Simulation summary

* Y₆As₅S (space group No. 12), neutral missing Y atom (VY) (site 2 of 2), periodic cell with 36 atoms: PBEsol density of states within about 0.4 eV of the Fermi level 0.187 states/eV per atom
* Ti2VGe2 (space group P4/mbm), neutral Ti-on-Ge antisite, 30-atom cell: WC density of states within about 0.4 eV of the Fermi level 0.758 states/eV per atom
* Pt₁₂Si₃Ge (space group No. 8): r²SCAN density of states within about 0.4 eV of the Fermi level 0.315 states/eV per atom, energy of mixing from Pt3Si and Pt3Ge in the C2/m structure 2.690 meV/atom
* Pt₂SSe₂Te (space group No. 6), P incorporated on the Te sublattice (PTe) (site 2 of 2), 1/4 substitution: rVV10 density of states within about 0.4 eV of the Fermi level 0.270 states/eV per atom
* 9R-BaRuO3 (space group R-3m): optPBE-vdW density of states within about 0.4 eV of the Fermi level 0.611 states/eV per atom
* Ti2RhC (space group R-3m), neutral C vacancy, 28-atom cell: PBEsol density of states within about 0.4 eV of the Fermi level 0.745 states/eV per atom
* Ag₇In (space group No. 225), Al incorporated on the In sublattice (AlIn), 1/4 substitution: r²SCAN density of states within about 0.4 eV of the Fermi level 0.230 states/eV per atom
* Mg₆FePd₅In₂ (space group No. 12), dopants far apart: r²SCAN density of states within about 0.4 eV of the Fermi level 0.374 states/eV per atom, spin polarisation near the Fermi level -7.52 %, net spin moment of the cell 4.942 μB, largest spin moment on one atom 2.836 μB, interaction energy of the pair (negative for attraction) -0.005 eV
* Hf3Ti2NbCoSb2 (space group Amm2): optB88-vdW density of states within about 0.4 eV of the Fermi level 0.809 states/eV per atom, energy of mixing from Hf3Ti3CoSb2 and Hf3Nb3CoSb2 in the P-62m structure -5.228 meV/atom
* Ca2ScPt7P3 (space group I-4m2), neutral Sc-on-Pt antisite (site 2 of 4), 26-atom cell: r2SCAN+D3(BJ)-ATM density of states within about 0.4 eV of the Fermi level 0.328 states/eV per atom
* BaHg₂ (space group No. 74), neutral missing Hg atom (VHg), periodic cell with 24 atoms: r²SCAN density of states within about 0.4 eV of the Fermi level 0.746 states/eV per atom
* Ti₄C₂SSe (space group No. 187), Cl incorporated on the S sublattice (ClS), 1/4 substitution: HSE06 density of states within about 0.4 eV of the Fermi level 0.272 states/eV per atom